Calculated properties

| crystal | case | functional | initial-state Bader charge of Rh (no core hole) [e] | final-state Bader charge of Rh, including the core-hole charge [e] |
|---|---|---|---|---|
| clean Rh(111) | surface Rh atom (bonded to H and 9 Rh, and to B of the adsorbate; 0.1 Å above the adsorbate-free surface's top heavy atom; one of 3 alike) beside intact adsorbed BH3, 1.01 nm⁻² coverage | r²SCAN on r²SCAN+rVV10 geometries | -0.03 | -0.14 |